DFT results

[DFT-HSE06] La₇Bi₃N₂ (lanthanum bismuth nitride) [I4/mmm], neutral bismuth vacancy (12-fold site), 24-atom host supercell, chemical potentials taken from the elemental phases (remark: doubtful: it includes the strain energy of another functional's geometry): E_f = 4.26 eV
[AM05] SrCaCu2As2 [P-3m1], (11-20) surface, 8.3 Å film: calculated electronic band gap = 0.66 eV
[HSE12] intermetallic Ti₂Ir₃Pt₃ [Pmmm]: average DOS within approximately ±0.4 eV of the Fermi level = 0.321 states/eV per atom
[DFT-r2SCAN] intermetallic SrYZn₂Ga₂ (112̄0) [P3̄m1], d_slab = 4.4 Å: surface energy σ = 1.13 J m-2
[DFT-PBEsol] MgAl₂Se₄ (magnesium aluminum selenide) [P4̄2m], neutral magnesium vacancy, periodic cell with 28 atoms: M_tot per cell = 2 μB, highest spin magnetic moment among all atomic sites = 0.270 μB
[DFT-PBEsol] Ga₆Ag₂Pt₇PdLa₄ [I4̄2m]: formation energy = -0.84 eV atom⁻¹
[EAM (force field)] intermetallic AgCu₄Al₃ [P3m1]: compression modulus = 101 GPa
[DFT-r2SCAN] Fe3Si [Fm-3m], W substituting for Fe (next to 4 Fe and 4 Si), 1 in 24: cell parameter a = 5.656 angstrom, ⟨d_NN⟩ (dopant site, 8-fold coordination) = 2.537 angstrom, atomic volume change ΔΩ/Ω_0 = 1.889 %
[DFT-HSE06] RbTi₅Se₈ (rubidium titanium selenide) [C2/m], neutral selenium vacancy (site 3 of 4), 28-atom host supercell, chemical potentials taken from the elemental phases (remark: doubtful: it includes the strain energy of another functional's geometry): E_f = 2.88 eV
[DFT-PBEsol] intermetallic ScZrRu₂ [Fm3̄m], neutral scandium vacancy, 32-atom host supercell, chemical potentials taken from the elemental phases: E_f = 5.07 eV
[DFT-PBEsol] In₃PAs₂ [P6₃mc], neutral phosphorus vacancy, 36-atom host supercell, chemical potentials taken from the elemental phases: E_f = 2.22 eV
[BEEF-vdW] Bi₅Sb₇ (bismuth antimonide), (010) surface slab, thickness ≈ 13 Å, indexed as {11-20} in the underlying hexagonal cell, Sn substituted for the outermost Sb: average DOS within approximately ±0.2 eV of the Fermi level = 0.425 states/eV per atom
[PBEsol+U] HfTi₂VO₈ (hafnium titanium vanadium oxide) [Cm], neutral oxygen vacancy (site 8 of 8), periodic cell with 36 atoms: M_tot per cell = 5 μB, highest spin magnetic moment among all atomic sites = 1.838 μB
[LAK] NbMg₄SbAs₆ [Cm] (remark: doubtful): m_h* (harmonic average over directions) = 0.863 m_e
[DFT-r2SCAN] intermetallic ZrPd₆Au₂ (100) [C2/m], d_slab = 12.6 Å: work function Φ = 4.80 eV
[r²SCAN+D3(BJ)] Zr₂HfS₃Se₃ [Cm]: average volume per atom = 24.0 A^3/atom